Computed values

| crystal | symmetry | theory | net spin moment [μB per atom] |
|---|---|---|---|
| K2NpPuN4 | P2/m | r2SCAN meta-GGA | 0.62 |